1. Ca6GaN5 (P6_3/mcm, #193), 300 K: r²SCAN median MFP of heat-carrying phonons 10 nm, median group velocity of heat-carrying phonons 3.8 km s⁻¹, median lifetime of heat-carrying phonons 2.5 ps
2. CrZrO4 (P2/c, #13), 300 K: r2SCAN+U median MFP of heat-carrying phonons 30 nm, median group velocity of heat-carrying phonons 4.0 km s⁻¹, median lifetime of heat-carrying phonons 6.1 ps
3. ordered SnTe0.25S0.75 (Pm, #6), 300 K: r2SCAN+rVV10 phonon frequency below which 50% of the heat is carried for a grain size of 100 nm 46 cm⁻¹, phonon frequency below which 90% of the heat is carried for a grain size of 100 nm 104 cm⁻¹
4. Hf3ZrS8 (R-3m): r2SCAN+rVV10 formation energy from the elements -1.80 eV per atom